{"compound": "LaAu", "space_group": "Pnma, no. 62", "system": "crystal structure from r²SCAN, cell edges b, c, a in order of increasing length", "method": "r²SCAN + SOC", "Sharvin conductance per unit area through the (111) plane [×10¹⁵ S/m²]": 0.227}
{"compound": "D019 Ni3Sn", "system": "DFT-r2SCAN optimised crystal structure", "method": "LAK + Boltzmann transport with a constant mean free path", "remark": "the same calculation in r2SCAN missed its lab check; the mean Hall coefficient's sign depends on the scattering that is assumed; so anisotropic that a polycrystal's value can lie far from the mean", "weak-field ordinary Hall coefficient at 295 K with the magnetic field along the a axis [×10⁻¹⁰ m³/C]": -2.95, "low-field ordinary RH (295 K, H ∥ c) [×10⁻¹⁰ m³/C]": 0.804, "orientation-averaged normal Hall coefficient at 295 K (low field, negative for n-type conduction) [×10⁻¹⁰ m³/C]": -1.70}
{"compound": "SiO2(0001) (α-quartz, 9.7 geminal silanols/nm²)", "system": "Hf atom (bonded to 4 Cl, and to 2 O of the surface) of intact adsorbed HfCl4, surface coverage 0.70 nm⁻²", "method": "HSE06 ΔSCF on r²SCAN+rVV10 geometries", "remark": "not checked against measurements; less sure for a transition metal in a compound", "Hf 4f7/2 CLS relative to Hf coordinated to 4 Cl in an isolated HfCl4 molecule [eV]": -1.35}
{"compound": "Pt", "system": "substitutional Ni atom", "method": "RPBE", "remark": "the same calculation in PBEsol missed its lab check", "Ω_rel [Å3]": -3.7, "strain derivative of the formation energy under tensile biaxial strain in the (111) plane [meV/%]": 40, "formation energy change per unit tensile strain under [100] uniaxial stress [meV/%]": 9}
{"compound": "Ba-doped polar orthorhombic HfO2 (Pca2₁) with Ba on 3.12% of cation sites and charge-compensating vacancies on 1.56% of O sites", "system": "coherent with the (001) plane of the polar phase at +3% biaxial strain, in its own most stable orientation, one SQS supercell (Hf31BaO63)", "method": "DFT (PBEsol)", "remark": "not checked against measurements", "pseudocubic short-axis length [Å]": 4.942, "pseudocubic lattice parameter bpc, with apc ≤ bpc ≤ cpc [Å]": 5.171, "longest pseudocubic lattice constant [Å]": 5.406}
{"compound": "HfZrO4", "space_group": "Pc", "system": "vacancy of O, on the O site with 2 Hf + 2 Zr neighbours at a mean 2.19 Å, net spin 0 μB at charge 0 and 1 μB at charge -1, in a metastable form at charge 0", "method": "HSE06 hybrid DFT", "configuration coordinate displacement ΔQ for the 0/-1 transition [amu^½ Å]": 2.17, "max. atomic displacement, 0/-1 [Å]": 0.13}
{"compound": "unsupported 6-cation-layer slab model of the brookite TiO2 (010) surface", "system": "indices based on a 9.2 × 5.4 × 5.1 Å unit cell, bare surfaces", "method": "one-shot HSE06 on r²SCAN+rVV10 orbitals and geometries", "remark": "not checked against measurements; these methods wrongly put other TiO2 phases below rutile", "total energy referenced to the bulk rutile structure (space group P42/mnm) [meV per cation]": 179.0, "relative energy of the corresponding bulk phase (bulk rutile, P42/mnm, taken as zero) [meV per cation]": -42.7}
{"compound": "gas-phase protolysis Cu(Me-amd) + HCl → CuCl + HMe-amd", "system": "HMe-amd: N,N'-dimethylacetamidine, Me-amd: N,N'-dimethylacetamidinate", "method": "collision theory for hard spheres 5 Å across", "remark": "not checked against measurements; no saddle was found, and the real rate may be far lower; the pair may be trapped as a complex", "upper bound on log10(k∞/cm³ molecule⁻¹ s⁻¹) at 100 °C": -9.4, "upper bound on log10(k∞/cm³ molecule⁻¹ s⁻¹) at 200 °C": -9.3, "upper bound on log10(k∞/cm³ molecule⁻¹ s⁻¹) at 300 °C": -9.3, "upper bound on log10(k∞/cm³ molecule⁻¹ s⁻¹) at 400 °C": -9.3}